We ran DFT-r2SCAN on substitutional Ru (Ru_Mo) in Mo (Im-3m) (supercell with 108 lattice sites) and found that its magnetic moment on the Ru atom is 0.00 μB.
When a bilayer of MoSiGeN4 (N-Ge-N-Mo-N-Si-N from the bottom) on WSi2N4 in AbBcBbA CaAbAaC stacking (sites lettered from the bottom, anions in capitals, strained to a common lattice) is calculated with HSE06-D3(BJ) on r²SCAN+rVV10 geometries (remark: not checked against measurements; sensitive to the layer spacing, which this method didn't relax), the E − E(AbBcBbA BcCaCcB) is 7.86 meV per unit cell.
We ran r²SCAN on HSE06 geometries on an Ir atom occupying a Zr lattice site (Ir_Zr) in baddeleyite (ZrO2) (charge +1, spin 1, about C1 symmetry, nucleus: Ir with 6 O at 1.85 to 2.05 Å, part of the defect and with the most spin) (remark: transition-metal guests' couplings missed their lab check; the ground state is unsure; the orbital term is left out, and may be large; the isotropic part lacks core polarization; in a test radical the isotropic part was over 25% off the all-electron value) and found that its anisotropic ¹⁹³Ir hyperfine constant b (A∥ = a + 2b) is 10.2 MHz.
We ran DFT-r2SCAN on Zr on Si's site at the perfect screw dislocation in Si (Fd-3m) (Burgers vector 1/2⟨110⟩, line along ⟨110⟩, core structure: glide set, reconstructed with a double period, one defect per 15.4 Å of line) and found that its shortest interatomic distance to Zr at the core in charge state 0 is 2.55 Å, its net atomic charge of Zr at the dislocation core from Löwdin population analysis, charge state 0 is 0.54 e, its distance of the lowest-energy site from the dislocation core centre, charge state 0 is 1.0 Å and its excess Voronoi volume of its most stable site in the clean dislocation core, for charge state 0 is 4.5 %.
We ran HSE06-D3(BJ)//r²SCAN+rVV10 with a ωB97M-V cluster correction on the etch step (*O)SiF3 + CF3(g) → *O• + SiF3(CF3)(g) (CF3• breaking the last Si-O back bond, from the Si side; once the site has reacted with 2 HF) on F-terminated α-cristobalite SiO2(101) (4.9 F nm⁻²) (simulation box with 1.63 nm² in-plane area) (remark: r2SCAN+rVV10 missed its lab check on barriers; a lower path may exist; semilocal DFT tends to lower or remove radicals' barriers) and found that its activation energy from the adsorbed state is 2.66 eV, its ΔE‡ measured from the separated reactants is 2.55 eV, its backward barrier from the surface-bound products is 0.32 eV and its largest forward energy span between any two states of the reaction profile, including desorption is 2.72 eV.
We ran DFT-r2SCAN on the vacancy complexed with the vacancy (v_C–v_C) in C (Fd-3m) (total magnetic moment 1 μB for q = -1 and 0 μB for q = -2) (remark: the spin is unsure; may be a broken-symmetry spin state; such values missed their lab check) and found that its full width at half maximum of the emission band at 0 K for electron capture at charge -1 is 0.17 eV and its luminescence band width at 0 K for capture of a hole by the defect with charge -2 is 0.17 eV.
We ran DFT-HSE06 on Tc on Si's site in beta-Si3N4 (P63/m) (net spin 1 μB at charge +2 and 2 μB at charge +1) and found that its mass-weighted lattice relaxation ΔQ between the +2 and +1 charge states is 1.50 amu^½ Å and its maximum ionic displacement between the +2 and +1 charge states is 0.11 Å.
When vacancy-assisted Ga migration in Ti5Si3 (P6_3/mcm) (Ti sublattice, paired with V_Ti, rich limits at the elemental references or the onset of spontaneous vacancy formation, other compounds not considered) is calculated with DFT-r2SCAN (remark: this method missed its lab check; an upper bound; diffusion in real samples may be far faster), the diffusion activation energy at the equilibrium vacancy concentration under Ti-rich conditions is 5.12 eV and the diffusion activation energy at the equilibrium vacancy concentration under Si-rich conditions is 3.82 eV.
When interstitial Fe in alpha-Al2O3 (R-3c) (net spin 2 μB at charge +4 and 1 μB at charge +3) is calculated with HISS (remark: an unsure charge correction; such barriers missed their lab check, and real ones can be far lower), the classical thermal barrier for hole capture from the 1D configuration-coordinate model, starting charge state +3 is 0.10 eV and the Eb (Marcus), hole capture, q = +3 is 0.10 eV.
We ran DFT-r2SCAN on an O atom (neighbours In at 2.11 Å (which has 5 O), In at 2.16 Å (5 O), In at 2.18 Å (6 O), In at 2.49 Å (6 O); 3.35 Å from the defect) at an O vacancy with one H 2.8 Å away (charge -1; as H on metal; the missing O was bonded to 2 In and 1 Zn; the metals nearest to the vacant site are In at 1.8 Å, Zn at 1.9 Å, In at 2.5 Å, Zn at 2.7 Å and In at 3.6 Å) in amorphous In-Zn oxide (In:Zn = 5:1) (remark: such values missed their lab check; a learned potential made the glass; it may ionize in a larger cell; metals trap two of the electrons, and in HSE06 such forms are almost never as stable as charge +1) and found that its C_Q (e²qQ/h) of ¹⁷O is -2.01 MHz and its electric field gradient asymmetry parameter is 0.70.
We ran HSE06 on r²SCAN geometries on an O atom (bonded to 3 Ga; 3.86 Å from the defect) at an O vacancy (charge 0; the missing O was bonded to 2 In and 2 Ga; nearest metals In at 2.0 Å, Ga at 2.0 Å, Ga at 2.4 Å, In at 2.9 Å and In at 3.4 Å) in amorphous InGaO_x (In/Ga = 1/1) (remark: such values missed their lab check; a learned potential made the glass) and found that its C_Q (e²qQ/h) of ¹⁷O is 5.05 MHz.
We ran DD-PBE0 on HSE06 geometries on a Sb atom occupying a Hf lattice site (Sb_Hf) in HfZrO4 (Pc) (polar orthorhombic phase, Hf and Zr in alternate (001) planes, charge 0, spin 1/2, about C1 symmetry, nucleus: Hf with 7 O at 2.06 to 2.26 Å, 3.69 Å from the atom with the most spin) (remark: this charge is never the stable one; the isotropic part lacks core polarization) and found that its isotropic component of the ¹⁷⁷Hf hyperfine tensor is 4.41 MHz and its dipolar ¹⁷⁷Hf hyperfine coupling constant T (A∥ = a_iso + 2T) is 0.66 MHz.
We ran r²SCAN+rVV10//rev-vdW-DF2 on ZrCpCl3 adsorbed on Si-terminated ZrSi2(021) (axes c < a < b) (remark: the same calculation in rev-vdW-DF2 missed its lab check on binding energies) and found that its ΔG_ads (harmonic approximation, 200 °C, 10 Pa) is -0.10 eV, its ΔG_ads (harmonic approximation, 300 °C, 10 Pa) is 0.18 eV and its ΔG_ads (harmonic approximation, 400 °C, 10 Pa) is 0.47 eV.
When a Cl atom (bonded to 2 Ta of the surface) of reacted SiCl2 (split into ClSi (on N and Ta) and Cl (on Ta)) on TaN(100) (cubic, clean, distorted) (θ = 0.65 nm⁻²) is calculated with r²SCAN ΔSCF on r²SCAN+rVV10 geometries (remark: not checked against measurements; the thin slab distorts; the surface is metastable, as it has a lower form; includes a rearrangement of the slab; the slab is probably too thin, so it may be 0.4 eV off; other products may be lower), the Cl 2p3/2 binding energy shift relative to Cl bonded to Si in gas-phase SiCl2 (work function of the adsorbate-free surface added) is -3.74 eV, the Cl 2p3/2 BE shift, initial-state part (adsorbate-free surface WF added, reference: Cl bonded to Si in gas-phase SiCl2) is -1.31 eV and the electronic relaxation part of the work-function-corrected chlorine 2p3/2 XPS shift vs. Cl attached to Si in SiCl2 vapour (Φ of the adsorbate-free surface added) is -2.43 eV.
When a Mn atom occupying a Ge lattice site (Mn_Ge) in argutite (GeO2) (charge 0, spin 3/2, about D2h symmetry, nucleus: Ge with 6 O at 1.87 to 1.91 Å, 3.43 Å from the atom with the most spin, mean of 4 alike) is calculated with DD-PBE0 on HSE06 geometries (remark: the isotropic part lacks core polarization), the ⁷³Ge Fermi contact hyperfine interaction is -0.89 MHz and the ⁷³Ge axial hyperfine parameter b (defined by A∥ = a + 2b) is -0.09 MHz.
When a free-standing (100) film of 6 cation layers cut from antipolar orthorhombic (Pbca) HfO2 (indexed on a 10.0 × 5.2 × 5.0 Å cell, with 4 H2O taken up on each face per 26 Å² cell) is calculated with one-shot HSE06 on r²SCAN+rVV10 orbitals and geometries (remark: the same calculation in r2SCAN+rVV10 missed its lab check; the bare film is only metastable), the E_ads per H2O on the clean slab (negative if exothermic) is -1.061 eV.
When the etch step (*Ge)GeF3 + HCl(g) → *GeH + GeClF3(g) (HCl breaking the last Ge-Ge back bond; once the site has reacted with 2 F2) on germanium (100) surface in the 2×1 reconstruction with one fluorine atom at each end of every dimer (simulation box with 1.28 nm² in-plane area) is calculated with transition-state theory on HSE06-D3(BJ)//r²SCAN+rVV10 with a ωB97M-V cluster correction (remark: r2SCAN+rVV10 missed its lab check on barriers; other bonds change too), the log10 of the rate of passage through the TS in s⁻¹ per free site from the gas-phase reactant at 1 Torr and 25 °C is -24.2, the log10 of the rate of passage through the TS in s⁻¹ per free site from the gas-phase reactant at 1 Torr and 250 °C is -12.8, the log10 of the rate of passage through the TS in s⁻¹ per free site from the gas-phase reactant at 1 Torr and 600 °C is -6.6, the log10 of the rate constant in s⁻¹ for passage from the adsorbed state through the TS at 25 °C is -19.3, the log10 of the rate constant in s⁻¹ for passage from the adsorbed state through the TS at 250 °C is -5.8 and the log10 of the rate constant in s⁻¹ for passage from the adsorbed state through the TS at 600 °C is 1.4.
When the etch step *GaCl + HCl(g) → *GaCl-Cl + H (on 1 N), where Cl is shared with Ga and Ga (HCl splitting its H-Cl bond) on GaN(0001), with three Cl for every four top Ga atoms (at a site where one Ga atom starts bonded to N at 1.94, N at 1.95, N at 1.97, Cl at 2.17 Å, 1.05 nm² cell) is calculated with RPBE//r²SCAN+rVV10 (remark: not checked against measurements; a higher saddle may lie on the way; a lower path may exist; the polar slab has an unscreened field; the saddle covers only a later part of the step), the activation energy from the adsorbed state is 2.98 eV, the energy of the TS referenced to the separated reactants is 3.03 eV and the largest cumulative energy rise between any state and a later one on the reaction pathway is 3.03 eV.
We ran HISS on a missing C atom complexed with a S atom occupying a C lattice site (v_C–S_C) in 4H-SiC (C(h) and C(k) sites, total magnetization 0 μ_B (q = +2) and 1 μ_B (q = +1)) (remark: such values missed their lab check) and found that its classical (Franck-Condon) emission energy for radiative electron capture at charge +2 is 0.98 eV, its vertical excitation energy from the defect level to the CBM, initial charge state +1 is 2.61 eV, its vertical photoluminescence energy for hole capture at charge +1 is 1.07 eV and its vertical excitation energy from the VBM to the defect level, initial charge state +2 is 2.70 eV.
When a Zn atom (bonded to 4 O; to 5 O without the defect; 2.52 Å from the defect) at an O vacancy (charge 0; the missing O was bonded to 2 In, 1 Ga and 1 Zn; nearest metals In at 2.3 Å, In at 2.4 Å, Zn at 2.5 Å, Ga at 3.0 Å and Zn at 3.2 Å) in amorphous 2:1:3 indium-gallium-zinc oxide is calculated with DFT-r2SCAN (remark: such values missed their lab check; a learned potential made the glass), the ⁶⁷Zn quadrupole coupling constant (C_Q) is -28.6 MHz and the electric field gradient asymmetry parameter is 0.84.
We ran LAK on r²SCAN geometries on an In atom (bonded to 5 O and 1 H; to 6 O without the defect; 2.23 Å from the defect) at an O vacancy holding one H (charge +1; as H on metal; the missing O was bonded to 3 In and 1 Ga; nearest metals In at 2.1 Å, In at 2.3 Å, In at 2.3 Å, Ga at 2.4 Å and Ga at 3.7 Å) in amorphous 3:2:1 indium-gallium-zinc oxide (remark: such values missed their lab check, which had only other elements; a learned potential made the glass; the sign means little, as η is near 1) and found that its indium-115 quadrupolar coupling C_Q is 284 MHz.
We ran rev-vdW-DF2 on 1L-HfS2 on polar 1L-CuInP2Se6 (√3×√3-on-1×1 stacking rotated by 30°, strain put on the polar layer, its polarization switched from pointing away from HfS2 to pointing toward it) (remark: not checked against measurements; rough, as the gap is nearly or fully closed) and found that its change in electrostatic potential difference (top vacuum minus bottom vacuum) is 0.605 V, its shift in VB offset, HfS2 VB top minus polar-layer VB top is -0.265 eV, its conduction-band offset shift Δ[Ec(HfS2) − Ec(polar layer)] is -0.272 eV and its atom-averaged electrostatic potential shift, HfS2 minus polar layer is 0.275 V.
We ran ωB97M-V//ωB97X-D3(BJ) on gaseous Ir(SiClF2)Cl2 and found that its spin multiplicity M of the ground electronic state is 3.
We ran CCSD(T)//ωB97X-D3(BJ) on the gas-phase dissociation SnMe3(OSiH3) → SnMe3 + SiH3O (remark: not checked against measurements) and found that its BDE(0 K) is 4.52 eV.
We ran r²SCAN+rVV10 on free-standing monolayer 1T-PtSe2 with one Pt vacancy and one adsorbed Nb atom (at the energy maximum along the penetration reaction coordinate) and found that its E_def(sheet) is 2.91 eV.
We ran r²SCAN+rVV10 on rock salt Al0.67Sc0.33N with Hf on 4.17% of the cation sites and C on 4.17% of the anion sites (stress-free, one quasi-random Al30Sc16Hf2C2N46 cell) (remark: this method missed its lab check) and found that its relative energy with respect to the wurtzite phase is 100.6 meV per formula unit.
When the reaction Ru(CH3)Cp(CO)2* → Ru(CH3)(CO)2* + (Cp)* on Ru(0001) precovered with 1.9 (Cp) per nm² (slab area 1.59 × 10⁻¹⁴ cm² per cell) is calculated with RPBE//rev-vdW-DF2 (remark: only an estimate, as no saddle converged), the transition-state energy referenced to the vapour-phase reactant is 1.19 eV.
When interstitial In near the interface of amorphous Al2O3 on amorphous InGa3Zn2O8 (1.7 Å into the amorphous InGa3Zn2O8 from interface 1, bonded to 5 O at charge +3, bonded to 3 O + 1 Zn at charge +1, Fermi level at the VBM of amorphous InGa3Zn2O8, against tetragonal In) is calculated with DFT-r2SCAN (remark: one site in one model; includes a wider rearrangement of the stack; not converged with the cell's size; not checked against measurements), the formation energy of the defect with charge q = +3 is -5.01 eV and the formation energy of the defect with charge q = +1 is -0.98 eV.
When an O vacancy with 2 N in place of 2 O beside it near the interface of amorphous HfO2 on amorphous In2O3 (0.6 Å into the amorphous In2O3 from interface 1) is calculated with TASK (remark: one site in one model; the glass itself may hold the carrier; the defect moves or rebonds away from this site; includes a wider rearrangement of the stack; an unsure charge correction; the same calculation in HSE06 missed its lab check), the E(+6/+3) − EV, with EV of amorphous In2O3 is 0.89 eV.
We ran PBEsol on HSE06 geometries on a Co atom occupying a Mg lattice site (Co_Mg) in MgO (q = +2, S = 1/2, approximately D3d symmetry) (remark: a mean over unlike nuclei or directions; another electronic state than HSE06's) and found that its combined contribution of all cobalt atoms to the net spin magnetisation is 0.81 electrons, its combined contribution of all magnesium atoms to the net spin magnetisation is 0.01 electrons and its combined contribution of all oxygen atoms to the net spin magnetisation is 0.18 electrons.
We ran DFT-r2SCAN on a Ga atom (bonded to 5 O; 2.47 Å from the defect) at interstitial H (charge +1; as a hydroxyl; nearest metals Ga at 2.2 Å, Ga at 2.5 Å, In at 2.7 Å, In at 2.8 Å and Ga at 2.8 Å) in amorphous InGaO_x (In/Ga = 2/1) (remark: not checked against measurements; a learned potential made the glass; without the cell's charged background, about 0.2 eV higher per unit of positive charge; with the core hole its sign may differ) and found that its Ga 1s binding energy shift in the initial-state approximation, relative to the Ga mean in the pristine film is -0.04 eV and its initial-state ΔBE(Ga 1s) vs. the same atom without the defect is 0.33 eV.
We ran a mean-field microkinetic model on RPBE//rev-vdW-DF2 (worse than guessing on published processes) on two-step thermal ALD of TiSi2 on Si/Ti-terminated C54-TiSi2(131) (axes a < b < c) (Ti(CH3CH(CH3)O)4 pulse, then SiH3N(CH3)2 pulse) (doses: 10 Pa for 2 s then 100 Pa for 10 s, with 5 s purges) (remark: this model missed its lab check; growth from the precursor alone may be false; the model has no sink for the precursor's carbon, so any that stays limits growth; saturation is unsure, as dense layers rebuild the surface; no growth of TiSi2, with solid SiC favoured; that may be false, as this functional puts deposition too far uphill; the precursor alone deposits more if its residues can form a compound) and found that its net Si growth per cycle at 300 °C is 0.00 atoms/nm², its net Ti growth per cycle at 300 °C is 0.00 atoms/nm², its net Si growth per cycle at 400 °C is 0.00 atoms/nm² and its net Ti growth per cycle at 400 °C is 0.00 atoms/nm².